Computed values

| Compound | Case | Theory | Remark | Ir 4f BE shift referenced to the iridium-on-hafnium defect with charge -1 [eV] |
|---|---|---|---|---|
| baddeleyite-type HfO<sub>2</sub> | Ir<sub>i</sub>, charge -1, atom: Ir with 4 O at 2.00 to 2.55 Å and 5 Hf at 2.59 to 2.80 Å, part of the defect | PBEsol ΔSCF on r²SCAN geometries | such values missed their lab check, which had only other elements; the frozen core may make Ir's shifts too large | -2.29 |